crystal & symmetry & theory & E$_{f}$ [eV atom⁻¹] \\
\hline
KNaTi$_{2}$O$_{5}$ & Cm & r2SCAN+rVV10 & -2.91 \\
LiCd$_{2}$SbTe & R3m & r²SCAN & -0.46 \\
ScTaC$_{2}$ & R$\bar{3}$m & r²SCAN & -0.83 \\
CdIn$_{2}$SiP$_{4}$ & I$\bar{4}$2m & r²SCAN & -0.33 \\
ZrTiSb & P4/nmm & r2SCAN+rVV10 & -0.75 \\
TaIn$_{5}$S$_{2}$ & P$\bar{6}$m2 & r²SCAN & -0.49 \\
B11 TiAu & - & r²SCAN & -0.47 \\
AcThP$_{2}$ & R$\bar{3}$m & r²SCAN & -1.74 \\
ScPtAl & Pnma & GGA-PBE & -1.14 \\
TaNbW & I4mm & r²SCAN & -0.05 \\
Sr2Ti2O5 & P42/mmc & r²SCAN & -3.20 \\
SrCo$_{4}$Si$_{2}$P$_{10}$ & Pnnm & r²SCAN & -0.55 \\
SiICl & P2$_{1}$/m & r2SCAN+rVV10 & -0.74 \\
ZnTi$_{3}$N$_{2}$ & P$\bar{3}$m1 & r²SCAN & -1.40 \\
LiHfON & P4/mmm & HSE & -2.22 \\
ScMoB$_{4}$ & Immm & r²SCAN & -0.74 \\